Simulation summary

compound  space group  case  functional  remark  result
Cs2Al2P2O9  P-1  neutral vacancy on the P sublattice, 45 atoms/cell  GGA-PBEsol  -  net spin moment of the cell 1 μB; largest spin moment on one atom 0.402 μB
NiAl8  I4/mmm  Si substitutional on Al (next to 11 Al and 1 Ni), 1 out of 24  WC  -  density of states within about 0.4 eV of the Fermi level 0.390 states/eV per atom
Au2AlGaGe2Se8  C2  -  r2SCAN meta-GGA  -  mean electron effective mass 0.14 m_e
Cs4AgI3  Cmmm  Se substitutional on I (site 2 of 2), 1 out of 12  r2SCAN+D4  -  net spin moment of the cell 1 μB; largest spin moment on one atom 0.407 μB
Ni3In  P63/mmc  Al substitutional on In, 1 out of 6  vdW-DF-cx  doubtful: it includes the strain energy of another functional's geometry  substitution energy -1.30 eV
C15 NbCo2  Fd-3m  Ir substitutional on Nb, 1 out of 8  DFT-LDA  doubtful: it includes the strain energy of another functional's geometry  substitution energy -0.36 eV
Zr5CoPb3  P63/mcm  Au substitutional on Co, 1 out of 4  PET-OMat-S (machine-learned potential)  -  substitution energy -0.38 eV
HfTaS2Se2  P-3m1  I substitutional on Se, 1 out of 8  r2SCAN+D3(BJ)  -  density of states within about 0.4 eV of the Fermi level 0.297 states/eV per atom
ScTaFe4  F-43m  Zr substitutional on Ta, 1 out of 4  PET-OMat-S (machine-learned potential)  -  substitution energy -0.46 eV
orthorhombic barium orthosilicate  Pnma  -  LAK  -  theoretical widest gap near the Fermi level 5.473 eV; theoretical gap between filled and empty levels 5.473 eV
GaAl3AsSb3 (11-20)  P3m1  4.3 Å thick layer  GGA-PBEsol  -  theoretical smallest direct gap 1.562 eV
In4Ga3Sb7  R3  -  HSE06 hybrid DFT  -  theoretical widest gap near the Fermi level 0.426 eV; theoretical gap between filled and empty levels 0.426 eV
HfTiIr4Ga2  Cmmm  -  PET-OMat-S (machine-learned potential)  -  shear modulus (Hill average) 86.41 GPa; Young's modulus (Hill average) 229.1 GPa; highest zone-centre vibration of the computed cell 273.3 cm⁻¹; energy of mixing from TiIr2Ga and HfIr2Ga in the I4/mmm structure 6.582 meV/atom; Poisson's ratio (Hill average) 0.326; longitudinal speed of sound in a polycrystal 4.652 km/s
ordered GaTe0.5Se0.5  P63mc  ultrathin sheet, 1-layer slab  rev-vdW-DF2  doubtful  ionization energy 5.64 eV
Sc3Zr (0001)  P63/mmc  10.1 Å thick layer  r2SCAN+D3(BJ)-ATM  -  work function 3.72 eV
CsRbNb2N4  F-43m  -  GGA-PBEsol  -  volume 21.6 Å³/atom